Calculated properties

r2SCAN+rVV10 gives atomic S adsorbed on α-quartz SiO2(0001) with 9.7 geminal silanols per nm² (coverage 0.70 per nm²) (remark: this method missed its lab check; at best metastable, as a reacted form is lower in r2SCAN+rVV10) an adsorption energy (negative if bound) of -0.51 eV.